Zirconium substituting for niobium (site 3 of 5) in Nb$_{14}$VSn (P4/mmm, #123) (on 1 of 28 sublattice sites) was studied in optB88-vdW (remark: doubtful: it includes the strain energy of another functional's geometry), where its substitution energy E$_{sub}$ equals 0.09 eV.